Calculated properties

crystal & case & functional & remark & result \\
\hline
amorphous InGaZnO4 (cooled at 3 K/ps) & O atom (neighbours Ga at 1.87 Å (which has 4 O), In at 2.17 Å (5 O), In at 2.20 Å (5 O), Zn at 2.36 Å (4 O)), defect-free, quenched sample 3, 1 eV broadening, energy scale calibrated to ZnO's measured peak & r2SCAN with a full core hole & not checked against measurements; a learned potential made the glass & oxygen K-edge photoabsorption cross section at peak 1 of 3 1.08 Mb; O K-edge absorption cross section at the 2nd of 3 peaks 0.76 Mb; O K-edge absorption cross section at the 3rd of 3 peaks 0.39 Mb \\
amorphous indium-zinc oxide (1:3 In:Zn) & O atom (neighbours Zn at 1.94 Å (which has 4 O), Zn at 1.99 Å (4 O), Zn at 2.00 Å (4 O), Zn at 2.22 Å (5 O)), undefected host, quenched structure no. 2, broadening width 1 eV, energies corrected to reproduce the experimental peak in ZnO & LAK with a full core hole on r2SCAN geometries & not checked against measurements; a learned potential made the glass & oxygen K-edge photoabsorption cross section at peak 1 of 3 1.06 Mb; O K-edge absorption cross section at the 2nd of 3 peaks 0.40 Mb; O K-edge absorption cross section at the 3rd of 3 peaks 0.44 Mb \\
amorphous In-Ga oxide (In:Ga = 1:1) & O atom (neighbours Ga at 1.87 Å (which has 4 O), Ga at 1.94 Å (5 O), In at 2.23 Å (7 O), In at 2.29 Å (6 O)), defect-free, quenched sample 4, 1 eV broadening, energy scale calibrated to ZnO's measured peak & r2SCAN with half a core hole & not checked against measurements; a learned potential made the glass & oxygen K-edge photoabsorption cross section at peak 1 of 3 1.30 Mb; O K-edge absorption cross section at the 2nd of 3 peaks 1.11 Mb; O K-edge absorption cross section at the 3rd of 3 peaks 0.60 Mb \\
amorphous mixed oxide of indium, gallium and zinc in the atomic proportions 10:1:1 & O atom (neighbours In at 2.08 Å (which has 5 O), In at 2.14 Å (6 O), In at 2.25 Å (6 O)), undefected host, quenched structure no. 4, broadening width 1 eV, energies corrected to reproduce the experimental peak in ZnO & LAK with a full core hole on r2SCAN geometries & not checked against measurements; a learned potential made the glass & oxygen K-edge photoabsorption cross section at peak 1 of 2 0.86 Mb; O K-edge absorption cross section at the 2nd of 2 peaks 0.76 Mb \\
amorphous In-Ga-Zn oxide (In:Ga:Zn = 2:1:2) & O atom (neighbours Ga at 1.81 Å (which has 4 O), Ga at 1.88 Å (5 O), Zn at 1.93 Å (5 O)), defect-free, quenched sample 3, 1 eV broadening, energy scale calibrated to ZnO's measured peak & r2SCAN with half a core hole & not checked against measurements; a learned potential made the glass & oxygen K-edge photoabsorption cross section at peak 1 of 3 1.10 Mb; O K-edge absorption cross section at the 2nd of 3 peaks 1.02 Mb; O K-edge absorption cross section at the 3rd of 3 peaks 0.92 Mb \\
amorphous mixed oxide of indium, gallium and zinc in the atomic proportions 1:1:2 & O atom (neighbours Ga at 1.89 Å (which has 3 O), Zn at 1.98 Å (4 O), Zn at 2.07 Å (4 O), In at 2.27 Å (6 O); 2.43 Å from the defect) at an O vacancy (charge 0; the missing O was bonded to 2 Ga and 1 Zn; nearest metals Ga at 1.4 Å, Ga at 1.4 Å, Zn at 2.1 Å, In at 3.1 Å and Zn at 3.2 Å), 1 eV broadening, energies calibrated against the measured ZnO peak & r2SCAN with half a core hole & not checked against measurements; a learned potential made the glass & oxygen K-edge photoabsorption cross section at peak 1 of 3 1.00 Mb; O K-edge absorption cross section at the 2nd of 3 peaks 0.99 Mb; O K-edge absorption cross section at the 3rd of 3 peaks 0.57 Mb \\
amorphous mixed oxide of indium, gallium and zinc in the atomic proportions 1:3:6 & O atom (neighbours Ga at 1.83 Å (which has 4 O), Zn at 1.94 Å (4 O), In at 2.18 Å (5 O)), undefected host, quenched structure no. 3, broadening width 1 eV, energies corrected to reproduce the experimental peak in ZnO & LAK with a full core hole on r2SCAN geometries & not checked against measurements; a learned potential made the glass & oxygen K-edge photoabsorption cross section at peak 1 of 3 0.98 Mb; O K-edge absorption cross section at the 2nd of 3 peaks 0.94 Mb; O K-edge absorption cross section at the 3rd of 3 peaks 0.31 Mb \\
amorphous mixed oxide of indium, gallium and zinc in the atomic proportions 4:2:3 & O atom (neighbours Ga at 1.90 Å (which has 3 O), In at 2.07 Å (5 O), In at 2.33 Å (6 O), In at 2.40 Å (5 O); 2.42 Å from the defect) at an O vacancy (charge 0; the missing O was bonded to 2 In and 1 Ga; nearest metals Ga at 1.6 Å, In at 1.8 Å, In at 1.9 Å, In at 3.1 Å and Ga at 3.3 Å), 1 eV broadening, energies calibrated against the measured ZnO peak & LAK with a full core hole on r2SCAN geometries & not checked against measurements; a learned potential made the glass & oxygen K-edge photoabsorption cross section at peak 1 of 3 1.02 Mb; O K-edge absorption cross section at the 2nd of 3 peaks 0.92 Mb; O K-edge absorption cross section at the 3rd of 3 peaks 0.34 Mb \\
amorphous indium-zinc oxide (1:1 In:Zn) & O atom (of a hydroxyl; neighbours In at 2.15 Å (which has 6 O), In at 2.24 Å (5 O), In at 2.36 Å (6 O); H at 1.065 Å; 1.06 Å from the defect) at interstitial H (charge +1; as a hydroxyl; nearest metals In at 2.6 Å, In at 2.6 Å, In at 2.7 Å, In at 2.8 Å and In at 2.8 Å), 1 eV broadening, energies calibrated against the measured ZnO peak & r2SCAN with a full core hole & not checked against measurements; a learned potential made the glass; includes a lasting rearrangement of the glass & oxygen K-edge photoabsorption cross section at peak 1 of 2 0.82 Mb; O K-edge absorption cross section at the 2nd of 2 peaks 1.34 Mb \\
amorphous mixed oxide of indium, gallium and zinc in the atomic proportions 1:2:1 & O atom (neighbours Ga at 1.91 Å (which has 5 O), Ga at 1.94 Å (4 O), Zn at 2.04 Å (4 O), In at 2.14 Å (6 O)), undefected host, quenched structure no. 4, broadening width 1 eV, energies corrected to reproduce the experimental peak in ZnO & r2SCAN with half a core hole & not checked against measurements; a learned potential made the glass & oxygen K-edge photoabsorption cross section at peak 1 of 3 1.20 Mb; O K-edge absorption cross section at the 2nd of 3 peaks 0.57 Mb; O K-edge absorption cross section at the 3rd of 3 peaks 0.48 Mb \\
amorphous mixed oxide of indium, gallium and zinc in the atomic proportions 2:1:1 & O atom (of a hydroxyl; neighbours Zn at 2.01 Å (which has 4 O), In at 2.22 Å (6 O), In at 2.37 Å (7 O); H at 0.967 Å; 0.97 Å from the defect) at interstitial H (charge +1; as a hydroxyl; nearest metals Zn at 2.3 Å, In at 2.6 Å, In at 2.7 Å, In at 2.9 Å and In at 2.9 Å), 1 eV broadening, energies calibrated against the measured ZnO peak & r2SCAN with half a core hole & not checked against measurements; a learned potential made the glass & oxygen K-edge photoabsorption cross section at peak 1 of 5 1.05 Mb; O K-edge absorption cross section at the 2nd of 5 peaks 1.04 Mb; O K-edge absorption cross section at the 3rd of 5 peaks 1.10 Mb; O K-edge NEXAFS peak height (absolute cross section, 4th of 5 peaks) 1.02 Mb; O K-edge NEXAFS peak height (absolute cross section, 5th of 5 peaks) 0.57 Mb \\
amorphous mixed oxide of indium, gallium and zinc in the atomic proportions 5:1:6 & O atom (neighbours Zn at 1.94 Å (which has 4 O), In at 2.16 Å (6 O), In at 2.20 Å (5 O)), undefected host, quenched structure no. 1, broadening width 1 eV, energies corrected to reproduce the experimental peak in ZnO & LAK with a full core hole on r2SCAN geometries & not checked against measurements; a learned potential made the glass & oxygen K-edge photoabsorption cross section at peak 1 of 5 0.98 Mb; O K-edge absorption cross section at the 2nd of 5 peaks 0.59 Mb; O K-edge absorption cross section at the 3rd of 5 peaks 0.60 Mb; O K-edge NEXAFS peak height (absolute cross section, 4th of 5 peaks) 0.45 Mb; O K-edge NEXAFS peak height (absolute cross section, 5th of 5 peaks) 0.37 Mb \\
amorphous mixed oxide of indium, gallium and zinc in the atomic proportions 4:1:1 & O atom (neighbours Ga at 1.86 Å (which has 4 O), In at 2.05 Å (5 O), In at 2.10 Å (5 O)), undefected host, quenched structure no. 3, broadening width 1 eV, energies corrected to reproduce the experimental peak in ZnO & r2SCAN with a full core hole & not checked against measurements; a learned potential made the glass & oxygen K-edge photoabsorption cross section at peak 1 of 4 1.02 Mb; O K-edge absorption cross section at the 2nd of 4 peaks 0.68 Mb; O K-edge absorption cross section at the 3rd of 4 peaks 0.53 Mb; O K-edge NEXAFS peak height (absolute cross section, 4th of 4 peaks) 0.55 Mb \\
non-crystalline In2O3 & O atom (neighbours In at 2.07 Å (which has 6 O), In at 2.10 Å (6 O), In at 2.17 Å (6 O)), undefected host, quenched structure no. 4, broadening width 1 eV, energies corrected to reproduce the experimental peak in ZnO & r2SCAN with a full core hole & not checked against measurements; a learned potential made the glass & oxygen K-edge photoabsorption cross section at peak 1 of 3 0.86 Mb; O K-edge absorption cross section at the 2nd of 3 peaks 0.93 Mb; O K-edge absorption cross section at the 3rd of 3 peaks 0.30 Mb \\
amorphous mixed oxide of indium, gallium and zinc in the atomic proportions 1:3:2 & O atom (neighbours Ga at 1.78 Å (which has 4 O), Zn at 1.87 Å (4 O), Zn at 1.96 Å (4 O)), undefected host, quenched structure no. 3, broadening width 1 eV, energies corrected to reproduce the experimental peak in ZnO & r2SCAN with a full core hole & not checked against measurements; a learned potential made the glass & oxygen K-edge photoabsorption cross section at peak 1 of 3 0.84 Mb; O K-edge absorption cross section at the 2nd of 3 peaks 1.06 Mb; O K-edge absorption cross section at the 3rd of 3 peaks 0.67 Mb \\